Calculated properties

Task: estimate the MACE-MPA-0 (machine-learned potential) result for monoclinic ordered Mg0.5Zn0.5O [C2] (+0.75% uniaxial strain along [010]).
Answer: energy relative to the unstrained cell 0.138 meV/atom and uniaxial stress, positive in tension 0.488 GPa

Q: What does PBEsol give for tetragonal NaCuSe [P4/nmm] (+1.2% uniaxial strain along [110])?
A: The energy relative to the unstrained cell is 0.320 meV/atom.

Q: What does r2SCAN give for 2H delafossite AgCoO2 (+2.25% biaxial strain in the (0001) plane)?
A: The energy relative to the unstrained cell is 11.93 meV/atom and the mean in-plane stress, positive in tension is 7.494 GPa.

Q: What does PBE give for trigonal Ba2SrTi3O9 [P-3m1] (-1% uniaxial strain along [11-20])?
A: The energy relative to the unstrained cell is 1.178 meV/atom and the uniaxial stress, positive in tension is -2.759 GPa.

Q: What does PET-OMAD-S (machine-learned potential) give for orthorhombic ordered Mg0.5Cd0.5F2 [Cmmm] (+1.5% biaxial strain in the (010) plane)?
A: The energy relative to the unstrained cell is 4.254 meV/atom and the mean in-plane stress, positive in tension is 3.345 GPa.

Q: What does PET-OMat-S (machine-learned potential) give for monoclinic SnWO5 [Cc] (-3% uniaxial strain along [010])?
A: The energy relative to the unstrained cell is 3.700 meV/atom and the uniaxial stress, positive in tension is -3.252 GPa.

Task: estimate the MACE-MPA-0+D3(BJ) (machine-learned potential) result for triclinic ordered Hf0.25Zr0.75O2 [P1] (-4.5% biaxial strain in the (001) plane).
Answer: energy relative to the unstrained cell 54.98 meV/atom and mean in-plane stress, positive in tension -16.99 GPa

Task: estimate the LDA result for monoclinic ordered HgSe0.4Te0.6 [C2] (+3% biaxial strain in the (001) plane, other dimensions held).
Answer: energy relative to the unstrained cell 21.00 meV/atom and mean in-plane stress, positive in tension 3.500 GPa

Task: estimate the PBEsol result for SnSi4C5 [P3m1] (+2% uniaxial strain along [0001], other dimensions held).
Answer: energy relative to the unstrained cell 6.655 meV/atom and uniaxial stress, positive in tension 9.301 GPa

Q: What does PET-MAD-S 1.6 (machine-learned potential) give for orthorhombic HfTiNi2Sn2 [Pmn2_1] (+3% biaxial strain in the (100) plane)?
A: The energy relative to the unstrained cell is 21.52 meV/atom and the mean in-plane stress, positive in tension is 6.114 GPa.

Q: What does PET-OMat-S (machine-learned potential) give for monoclinic ordered Ge0.375Si0.625 [Pm] (-1.6% uniaxial strain along [100])?
A: The energy relative to the unstrained cell is 2.347 meV/atom and the uniaxial stress, positive in tension is -2.181 GPa.

Q: What does PET-OMat-S (machine-learned potential) give for hcp Cu (+2.4% biaxial strain in the (11-20) plane)?
A: The energy relative to the unstrained cell is 9.231 meV/atom and the mean in-plane stress, positive in tension is 5.231 GPa.

Q: What does PBE give for orthorhombic MgGaAlO4 [Imma] (-2% biaxial strain in the (001) plane)?
A: The energy relative to the unstrained cell is 6.096 meV/atom and the mean in-plane stress, positive in tension is -4.701 GPa.

Task: estimate the PET-MAD-S 1.6 (machine-learned potential) result for WAl5 [P6322] (+1.6% uniaxial strain along [0001]).
Answer: energy relative to the unstrained cell 2.751 meV/atom and uniaxial stress, positive in tension 3.789 GPa

Q: What does PBE give for tetragonal LaBiAl2O6 [I-42m] (-1.5% biaxial strain in the (001) plane)?
A: The energy relative to the unstrained cell is 5.055 meV/atom and the mean in-plane stress, positive in tension is -4.760 GPa.

Q: What does MACE-MPA-0 (machine-learned potential) give for Cu2O [Pn-3m] (+4.5% uniaxial strain along [110], other dimensions held)?
A: The energy relative to the unstrained cell is 9.584 meV/atom and the uniaxial stress, positive in tension is 4.886 GPa.

Q: What does PET-MAD-S 1.6 (machine-learned potential) give for sinoite (Si2N2O) (-4.5% biaxial strain in the (001) plane)?
A: The energy relative to the unstrained cell is 41.75 meV/atom and the mean in-plane stress, positive in tension is -12.10 GPa.

Q: What does SevenNet-l3i5 (machine-learned potential) give for layered hexagonal AlN (-1.5% biaxial strain in the (10-10) plane)?
A: The energy relative to the unstrained cell is 3.830 meV/atom and the mean in-plane stress, positive in tension is -4.223 GPa.

Task: estimate the PBEsol result for trigonal B2AsSb [P3m1] (-2.4% biaxial strain in the (0001) plane).
Answer: energy relative to the unstrained cell 18.99 meV/atom and mean in-plane stress, positive in tension -8.386 GPa

Task: estimate the PBE+D3(BJ) result for WMoSe2Te2 [P-6m2] (-1.5% biaxial strain in the (0001) plane).
Answer: energy relative to the unstrained cell 6.319 meV/atom and mean in-plane stress, positive in tension -3.084 GPa

Q: What does PBEsol give for gamma-TaNO (+2% biaxial strain in the (001) plane)?
A: The energy relative to the unstrained cell is 15.59 meV/atom and the mean in-plane stress, positive in tension is 9.265 GPa.

Task: estimate the GFN1-xTB (tight binding) result for CuPt-ordered InP0.5As0.5 [R3m] (+0.5% uniaxial strain along [0001]).
Answer: energy relative to the unstrained cell 0.141 meV/atom and uniaxial stress, positive in tension 0.346 GPa

Task: estimate the MACE-MPA-0 (machine-learned potential) result for tetragonal Na3AsS4 [P-42_1c] (-2.4% biaxial strain in the (100) plane).
Answer: energy relative to the unstrained cell 3.824 meV/atom and mean in-plane stress, positive in tension -1.120 GPa

Task: estimate the PBE+D3(BJ) result for orthorhombic Ti2N2ClBr [Pmm2] (-0.75% biaxial strain in the (001) plane).
Answer: energy relative to the unstrained cell 1.562 meV/atom and mean in-plane stress, positive in tension -1.843 GPa